crystal  method  remark  ΔEf (vs. CH4(g), NH3(g), H2(g)) [eV]
CH3CH(CH3)NC(CH3)NC(CH2)CH3 on Al-terminated θ-CuAl2(001)  rev-vdW-DF2  this method missed its lab check  5.50